Computed values

cubic scandia (Ia-3, #206) | r²SCAN0 | calculated bandgap energy: 6.88 eV [measured: band gap = 5.7 eV]
Ti3NbN4 (Pm-3m) | linear response in r²SCAN | λ: 1.21
TiNb4MoSn2 (P-4m2) | r²SCAN | bulk modulus K: 170 GPa
trigonal lutetium oxysulfide (P-3m1, #164), temperature: 300, grain: 20 | Boltzmann equation in PET-MAD, on a structure that the potential relaxed and DFT didn't | mean phonon thermal conductivity κph at 300 K and 20 nm grain size from the Boltzmann transport equation with a machine-learned interatomic potential: 4.47 W/m·K
tetragonal Ba2Mg3CdAs4 (P-4m2, #115), carriers: both | HSE06 | HSE06 minimum direct VB1–VB2 splitting near the VBM: 0.30 eV | contrast in directionality between electrons and holes with the HSE06 hybrid functional: 73.0 | average effective mass of the heavier carrier (HSE06): 0.60 m_0
monoclinic InGa4Al5Sb8As2 (10-1) surface (P2, #3) | r²SCAN (remark: perhaps lowered by a distortion) | specific surface energy: 0.80 J/m²
orthorhombic Pt3In2Sb (Cmcm, #63) | r²SCAN+rVV10 | heat of formation: -0.59 eV atom⁻¹
orthorhombic Mn2PtO6 (Pnnm, #58) | r²SCAN+U | density: 7.58 g/cm^3
cubic V3Co20B6 (Fm-3m, #225) | r²SCAN | magnetic moment: 0.74 Bohr magnetons per atom
tetragonal Tl2InGaTe4 (P4/nbm, #125), temperature: 600, bands: hse06, carriers: electrons, doping: 19 | r²SCAN's bands fitted to HSE06's (with spin-orbit coupling) | input bandgap (HSE06+SOC): 0.80 eV
Na3PaO4 (P2/c) | HSE06 | calculated smallest direct band-gap energy Eg,dir: 5.28 eV
orthorhombic Li2CuVS4 (P222, #16) | r²SCAN | V/N: 23.1 A^3/atom